Computed values

At the PBE level, tetragonal ordered Mg0.5Cd0.25Zn0.25O (P4mm) shows a lattice parameter along the a axis of 3.129 angstrom and a c of 9.013 angstrom.
According to PBE, As at the O position (As_O) (next to 1 Si and 2 Ti) in orthorhombic TiSiO4 (Pmn2_1) (6.25% As doping) has a lattice parameter along the a axis of 2.825 angstrom, a lattice parameter b of 9.465 angstrom, a c of 4.475 angstrom, an avg. dopant–NN distance (3 neighbors) of 2.265 angstrom and a relative change in volume per atom of 5.988 %.
At the PBEsol level, P at the N position (P_N) (site 3 of 3) in monoclinic Ti6CN5 (P2/m) (20% P doping) shows a lattice parameter along the a axis of 5.349 angstrom, a lattice parameter b of 3.051 angstrom, a c of 7.575 angstrom, an avg. dopant–NN distance (6 neighbors) of 2.349 angstrom and a relative change in volume per atom of 9.715 %.
According to PBE+D3(BJ), Te at the Se position (Te_Se) (next to 3 Mo) in trigonal ordered Mo0.5W0.5SSe (P3m1) (1 out of 8) has a lattice parameter along the a axis of 3.226 angstrom, a c of 12.56 angstrom, an avg. dopant–NN distance (3 neighbors) of 2.694 angstrom and a relative change in volume per atom of 1.603 %.
According to PBEsol, O at the N position (O_N) (next to 3 Al and 1 In) in trigonal Sc2InAl3N6 (P31m) (1 out of 18) has a lattice parameter along the a axis of 5.659 angstrom, a c of 5.431 angstrom, an avg. dopant–NN distance (4 neighbors) of 2.103 angstrom and a relative change in volume per atom of 0.506 %.
In the lab, SiO2 (P41212) shows a = 4.969, c = 6.925 Å (α-cristobalite) and a density of 2.26 g/cm³ (cristobalite, X-ray density, phase in fly ash sintered at 1200 C, X-ray diffraction). At the PBE level, α-cristobalite SiO2 (P41212) shows a lattice parameter along the a axis of 5.084 angstrom, a c of 7.098 angstrom, a density of 2.176 g cm⁻³, an average nearest-neighbor distance of 1.626 angstrom and a minimum interatomic distance of 1.626 angstrom.
Experimentally, BP (cubic, F-43m) has a density of 2.97 g/cm³. According to rev-vdW-DF2, hexagonal BP (P6_3/mmc) has a lattice parameter along the a axis of 3.210 angstrom, a c of 7.131 angstrom, a density of 2.180 g cm⁻³, an average nearest-neighbor distance of 1.853 angstrom and an average interlayer distance d of 3.566 angstrom.
As measured, VCo2Al (Fm-3m) has a = 5.722 Å (Heusler). According to r2SCAN, cubic VCo2Al (Fm-3m) has a lattice parameter along the a axis of 5.720 angstrom.
In experiments on Mo3InSe3 (P63/m), a = 8.851 Å. At the PBEsol level, Mo3InSe3 (P63/m) shows a lattice parameter along the a axis of 8.745 angstrom, a c of 4.478 angstrom, a density of 7.162 g cm⁻³, an average nearest-neighbor distance of 2.692 angstrom and a minimum interatomic distance of 2.589 angstrom.
According to rev-vdW-DF2, monoclinic ordered GeS0.5Se0.5 (P2_1/m) has a lattice parameter along the a axis of 4.356 angstrom, a lattice parameter b of 3.789 angstrom, a c of 10.75 angstrom, a density of 4.796 g cm⁻³, an average nearest-neighbor distance of 2.495 angstrom and a β (conventional cell) of 90.63 degrees.
Measurements on AlTaO4 (alumotantite, Pbcn) find a density of 7.47 g/cm³. According to PBEsol, monoclinic AlTaO4 (P2/c) has a lattice parameter along the a axis of 4.530 angstrom, a lattice parameter b of 5.456 angstrom, a c of 4.888 angstrom, a density of 7.478 g cm⁻³, an average nearest-neighbor distance of 1.901 angstrom and a β (conventional cell) of 91.41 degrees.
According to rev-vdW-DF2, As substituting for Se (next to 3 W) in WMoSe2Te2 (P3m1) (25% As) has a lattice parameter along the a axis of 3.422 angstrom, a c of 13.47 angstrom, an avg. dopant–NN distance (3 neighbors) of 2.543 angstrom and a relative change in volume per atom of -0.655 %.